Simulation summary

PBEsol gives ScCu2AlO4 (space group P-3m1, #164) a bulk modulus of 160 GPa.
LDA predicts that YCoP2 (space group I-4m2, #119) has an enthalpy of formation of -1.13 eV/atom.
vdW-DF2 gives KGaGeS4 (space group I-4, #82) an enthalpy of formation of -0.86 eV/atom.
r2SCAN predicts that Sc2PBi (space group P63/mmc, #194) (at a pressure of 1 GPa) has a lattice parameter a of 3.904 angstrom, a c of 13.55 angstrom, a volumetric mass density of 6.127 g cm⁻³, a mean NN distance of 2.746 angstrom, a shortest Bi–X distance (X in the first shell) of 2.990 angstrom and a longest center-to-vertex distance in the Bi coordination polyhedron of 2.990 angstrom.
PBEsol+DMFT predicts that MgMoIr2 (space group P4/mmm, #123) has a max. long-lived d moment (PM state) of 0.109 μB, a highest instantaneous on-site magnetic moment of the d electrons of 1.758 μB and a quasiparticle mass renormalization of 1.046.
PBEsol predicts that MoSnO4 (space group P213) has a volume per atom of 16.0 A^3/atom.
EAM (force field) predicts that Pt2PdAl (space group P4/mbm, #127) (remark: doubtful) has a bulk modulus of 229 GPa.
BLYP predicts that Mg6PtAg (space group I4/mmm, #139) has an enthalpy of formation of -0.36 eV/atom.
WC predicts that HgZn7S6Te2 (space group P3m1, #156) (remark: doubtful: the gap is so narrow that the bands may be inverted) has a mh* (harmonic average over directions) of 0.245 m_e.
r²SCAN+D3(BJ)-ATM gives Ba2ZrSnO6 (space group Fm-3m, #225) a volume per atom of 14.4 A^3/atom.
WC predicts that YCoSn2 (space group Cmcm, #63) has a DOS near EF (about ±0.2 eV) of 0.516 states/eV per atom.
PBEsol gives Cd3Hg3Se2Te4 (space group Cm) (remark: without LO-TO splitting) a highest Γ-point phonon frequency of 175 cm^-1.
PBEsol predicts that SrCaMgAs2 (space group Cmc21) has a volume per atom of 25.9 A^3/atom.
r²SCAN+SOC gives LaZrPd2 (space group P4/mmm, #123) a DOS near EF (about ±0.2 eV) of 0.894 states/eV per atom.
DD-RSH-CAM predicts that TaIrSi (space group F-43m, #216) has a theoretical band gap of 1.31 eV.
PBEsol+DMFT predicts that LiVI3 (space group P63/mmc, #194) (remark: not the ground state) has a max. long-lived d moment (PM state) of 3.001 μB and a highest instantaneous on-site magnetic moment of the d electrons of 3.093 μB.